## Co6Ir (P63/m)
r2SCAN meta-GGA results
net moment: 1.66 μB/atom